Computed values

a 3-atom Ru cluster on α-cristobalite SiO2(101) with 4.9 Si-H per nm², lowest form found, including any reaction with the surface; rev-vdW-DF2 (remark: the same calculation in r2SCAN+rVV10 missed its lab check; it reacts with the surface, and a lower structure may well be missing); average adatom–adatom binding energy per atom of the cluster, isolated-adatom reference (positive = attractive): 2.03 eV; E/atom above the bulk metal: 2.86 eV; energy released per atom on forming the adsorbed cluster from free gas-phase atoms (positive if exothermic): 4.30 eV
supported In_3 cluster on bare MgO(100), lowest form found, unreacted with the surface; PBEsol (remark: the same calculation in r2SCAN+rVV10 missed its lab check); average adatom–adatom binding energy per atom of the cluster, isolated-adatom reference (positive = attractive): 0.85 eV; detachment energy of one atom to an isolated adatom: 1.23 eV; energy released per atom on forming the adsorbed cluster from free gas-phase atoms (positive if exothermic): 1.62 eV
Rh_6 cluster on fluorinated α-Al₂O₃(0001) (15.3 bridging F/nm²), lowest form found, unreacted with the surface; PBEsol (remark: the same calculation in r2SCAN+rVV10 missed its lab check; its magnetic state differs between methods); average adatom–adatom binding energy per atom of the cluster, isolated-adatom reference (positive = attractive): 3.63 eV; E/atom above the bulk metal: 3.03 eV; energy released per atom on forming the adsorbed cluster from free gas-phase atoms (positive if exothermic): 3.64 eV; binding energy relative to separate adsorbed clusters of 4 and 2 atoms (positive if bound): 5.45 eV; binding energy relative to separate adsorbed clusters of 3 and 3 atoms (positive if bound): 5.84 eV
antimony cluster (n = 3) on a bare TiN(111) substrate with an titanium-terminated surface, lowest form found, unreacted with the surface; RPBE (remark: the same calculation in r2SCAN+rVV10 missed its lab check; the program warned about an electronic state; the slab's magnetism may be an artefact); average adatom–adatom binding energy per atom of the cluster, isolated-adatom reference (positive = attractive): 0.03 eV; detachment energy of one atom to an isolated adatom: 0.08 eV
Ti6/Ta(110), lowest form found, unreacted with the surface; RPBE (remark: the same calculation in r2SCAN+rVV10 missed its lab check); average adatom–adatom binding energy per atom of the cluster, isolated-adatom reference (positive = attractive): 0.37 eV; detachment energy of one atom to an isolated adatom: 0.32 eV; E/atom above the bulk metal: 0.02 eV; energy released per atom on forming the adsorbed cluster from free gas-phase atoms (positive if exothermic): 4.80 eV; binding energy relative to separate adsorbed clusters of 4 and 2 atoms (positive if bound): 0.48 eV; binding energy relative to separate adsorbed clusters of 3 and 3 atoms (positive if bound): 0.44 eV
aluminum cluster (n = 2) on a bare WC(0001) substrate with an tungsten-terminated surface, lowest form found, unreacted with the surface; RPBE (remark: the same calculation in r2SCAN+rVV10 missed its lab check); average adatom–adatom binding energy per atom of the cluster, isolated-adatom reference (positive = attractive): 0.43 eV; detachment energy of one atom to an isolated adatom: 0.86 eV; E/atom above the bulk metal: -0.05 eV; energy released per atom on forming the adsorbed cluster from free gas-phase atoms (positive if exothermic): 3.21 eV
Ir_4 cluster supported on a MoSe₂ monolayer, lowest form found, unreacted with the surface; HSE06+D3(BJ)//r2SCAN+rVV10 (remark: the same calculation in r2SCAN+rVV10 missed its lab check; rests on an intact structure that is metastable against reacting with the surface; the program warned about an electronic state); average adatom–adatom binding energy per atom of the cluster, isolated-adatom reference (positive = attractive): 1.20 eV; binding energy relative to separate adsorbed clusters of 2 and 2 atoms (positive if bound): 3.52 eV
Co_2 cluster on the bare buckled-dimer Si(100) surface in its p(2×2) cell, lowest form found, unreacted with the surface; r2SCAN+rVV10 (remark: this method missed its lab check; an atom lies within the surface; the flat form isn't level); average adatom–adatom binding energy per atom of the cluster, isolated-adatom reference (positive = attractive): -0.01 eV; detachment energy of one atom to an isolated adatom: -0.02 eV; energy released per atom on forming the adsorbed cluster from free gas-phase atoms (positive if exothermic): 3.84 eV
Au4/Ir(111), lowest form found, unreacted with the surface; RPBE (remark: the same calculation in r2SCAN+rVV10 missed its lab check; a larger cell may hold a lower, longer shape); average adatom–adatom binding energy per atom of the cluster, isolated-adatom reference (positive = attractive): 0.05 eV; detachment energy of one atom to an isolated adatom: 0.04 eV; E/atom above the bulk metal: -0.01 eV; energy released per atom on forming the adsorbed cluster from free gas-phase atoms (positive if exothermic): 2.47 eV; binding energy relative to separate adsorbed clusters of 2 and 2 atoms (positive if bound): 0.11 eV
4-atom copper cluster on the bare (0001) face of β-Si₃N₄, lowest form found, unreacted with the surface; HSE06+D3(BJ)//r2SCAN+rVV10 (remark: the same calculation in r2SCAN+rVV10 missed its lab check; the surface is metastable, as it has a lower form); average adatom–adatom binding energy per atom of the cluster, isolated-adatom reference (positive = attractive): 0.15 eV; energy released per atom on forming the adsorbed cluster from free gas-phase atoms (positive if exothermic): 3.36 eV; binding energy relative to separate adsorbed clusters of 2 and 2 atoms (positive if bound): 0.25 eV
a 4-atom Pt cluster on Pt(111), lowest form found, unreacted with the surface; r2SCAN+rVV10 (remark: this method missed its lab check; the program warned about an electronic state); average adatom–adatom binding energy per atom of the cluster, isolated-adatom reference (positive = attractive): 0.37 eV; detachment energy of one atom to an isolated adatom: 0.43 eV; E/atom above the bulk metal: 0.90 eV; energy released per atom on forming the adsorbed cluster from free gas-phase atoms (positive if exothermic): 5.21 eV; binding energy relative to separate adsorbed clusters of 2 and 2 atoms (positive if bound): 0.85 eV
supported Co_3 cluster on bare ZrN(100), lowest form found, unreacted with the surface; RPBE (remark: the same calculation in r2SCAN+rVV10 missed its lab check; its magnetic state differs between methods); average adatom–adatom binding energy per atom of the cluster, isolated-adatom reference (positive = attractive): 0.47 eV; detachment energy of one atom to an isolated adatom: 0.58 eV; E/atom above the bulk metal: 1.41 eV; energy released per atom on forming the adsorbed cluster from free gas-phase atoms (positive if exothermic): 2.94 eV
a 2-atom Al cluster on monolayer WSe2, lowest form found, unreacted with the surface; PBEsol (remark: the same calculation in r2SCAN+rVV10 missed its lab check); average adatom–adatom binding energy per atom of the cluster, isolated-adatom reference (positive = attractive): 0.29 eV; detachment energy of one atom to an isolated adatom: 0.58 eV; E/atom above the bulk metal: 2.28 eV; energy released per atom on forming the adsorbed cluster from free gas-phase atoms (positive if exothermic): 1.53 eV
Pt3/Ti(0001), lowest form found, unreacted with the surface; PBEsol (remark: the same calculation in r2SCAN+rVV10 missed its lab check; includes a change of the slab's own moment; the program warned about an electronic state; the slab's magnetism may be an artefact); average adatom–adatom binding energy per atom of the cluster, isolated-adatom reference (positive = attractive): -0.05 eV; detachment energy of one atom to an isolated adatom: -0.02 eV; E/atom above the bulk metal: -1.44 eV; energy released per atom on forming the adsorbed cluster from free gas-phase atoms (positive if exothermic): 7.85 eV
supported W_6 cluster on bare m-HfO₂(-111), lowest form found, unreacted with the surface; r2SCAN+rVV10 (remark: this method missed its lab check; rests on an intact structure that is metastable against reacting with the surface); average adatom–adatom binding energy per atom of the cluster, isolated-adatom reference (positive = attractive): 3.17 eV; detachment energy of one atom to an isolated adatom: 3.91 eV; binding energy relative to separate adsorbed clusters of 4 and 2 atoms (positive if bound): 4.52 eV; binding energy relative to separate adsorbed clusters of 3 and 3 atoms (positive if bound): 4.97 eV
Pt3/Ru(0001), lowest form found, unreacted with the surface; PBEsol (remark: the same calculation in r2SCAN+rVV10 missed its lab check); average adatom–adatom binding energy per atom of the cluster, isolated-adatom reference (positive = attractive): 0.31 eV; detachment energy of one atom to an isolated adatom: 0.64 eV; E/atom above the bulk metal: 0.27 eV
Ni_4 cluster supported on a MoS₂ monolayer, lowest form found, unreacted with the surface; HSE06+D3(BJ)//r2SCAN+rVV10 (remark: the same calculation in r2SCAN+rVV10 missed its lab check; the program warned about an electronic state); average adatom–adatom binding energy per atom of the cluster, isolated-adatom reference (positive = attractive): 0.08 eV
supported Cu_3 cluster on bare RuAl(110), lowest form found, unreacted with the surface; RPBE (remark: the same calculation in r2SCAN+rVV10 missed its lab check); average adatom–adatom binding energy per atom of the cluster, isolated-adatom reference (positive = attractive): 0.14 eV; detachment energy of one atom to an isolated adatom: 0.19 eV; E/atom above the bulk metal: 0.22 eV; energy released per atom on forming the adsorbed cluster from free gas-phase atoms (positive if exothermic): 2.82 eV
supported W_3 cluster on bare AlN(10-10), lowest form found, unreacted with the surface; rev-vdW-DF2 (remark: the same calculation in r2SCAN+rVV10 missed its lab check); average adatom–adatom binding energy per atom of the cluster, isolated-adatom reference (positive = attractive): 2.02 eV; detachment energy of one atom to an isolated adatom: 2.79 eV; E/atom above the bulk metal: 2.96 eV; energy released per atom on forming the adsorbed cluster from free gas-phase atoms (positive if exothermic): 5.77 eV
Au2/Ag(111), lowest form found, unreacted with the surface; RPBE (remark: the same calculation in r2SCAN+rVV10 missed its lab check); average adatom–adatom binding energy per atom of the cluster, isolated-adatom reference (positive = attractive): 0.01 eV; detachment energy of one atom to an isolated adatom: 0.01 eV; E/atom above the bulk metal: 0.32 eV; energy released per atom on forming the adsorbed cluster from free gas-phase atoms (positive if exothermic): 2.13 eV
Ti_5 on tetragonal W₂N (β-Mo₂N type), clean (001) surface, lowest form found, unreacted with the surface; r2SCAN+rVV10 (remark: this method missed its lab check; a larger cell may hold a lower, longer shape; rests on an intact structure that is metastable against reacting with the surface; the slab's magnetism may be an artefact; the surface is metastable, as it has a lower form); average adatom–adatom binding energy per atom of the cluster, isolated-adatom reference (positive = attractive): 0.42 eV; detachment energy of one atom to an isolated adatom: 0.38 eV; E/atom above the bulk metal: -0.29 eV; energy released per atom on forming the adsorbed cluster from free gas-phase atoms (positive if exothermic): 5.16 eV; binding energy relative to separate adsorbed clusters of 3 and 2 atoms (positive if bound): 1.35 eV
supported Co_5 cluster on bare TiC(100), lowest form found, unreacted with the surface; RPBE (remark: the same calculation in r2SCAN+rVV10 missed its lab check; rests on an intact structure that is metastable against reacting with the surface); average adatom–adatom binding energy per atom of the cluster, isolated-adatom reference (positive = attractive): 0.88 eV; detachment energy of one atom to an isolated adatom: 1.03 eV; E/atom above the bulk metal: 0.90 eV; energy released per atom on forming the adsorbed cluster from free gas-phase atoms (positive if exothermic): 3.45 eV; binding energy relative to separate adsorbed clusters of 3 and 2 atoms (positive if bound): 1.89 eV
a 3-atom Re cluster on graphene, lowest form found, unreacted with the surface; PBEsol (remark: the same calculation in r2SCAN+rVV10 missed its lab check); average adatom–adatom binding energy per atom of the cluster, isolated-adatom reference (positive = attractive): 3.94 eV; detachment energy of one atom to an isolated adatom: 5.28 eV; E/atom above the bulk metal: 4.76 eV; energy released per atom on forming the adsorbed cluster from free gas-phase atoms (positive if exothermic): 4.02 eV
a 3-atom Ru cluster on bare CoSi2(111), ending in a Si-Co-Si trilayer, lowest form found, unreacted with the surface; r2SCAN+rVV10 (remark: this method missed its lab check; rests on an intact structure that is metastable against reacting with the surface; the flat form isn't level); average adatom–adatom binding energy per atom of the cluster, isolated-adatom reference (positive = attractive): -0.57 eV; detachment energy of one atom to an isolated adatom: 0.12 eV; E/atom above the bulk metal: 0.31 eV; energy released per atom on forming the adsorbed cluster from free gas-phase atoms (positive if exothermic): 6.36 eV